DFT results

Ba₅CaGa₂O₂ (space group No. 139)
functional: AM05
remark: doubtful: the cell and its end members may not have kept one structure
energy of mixing from Ca3GaO and Ba3GaO in the Pm-3m structure: 17.44 meV/atom